Calculated properties

Compound & Symmetry & Case & Method & Calculated bandgap [eV] \\
\hline
ordered In$_{0.5}$Ga$_{0.25}$Al$_{0.25}$Sb & P-4m2 & +3% strain along [001], no Poisson relaxation & PBE0 & 0.00 \\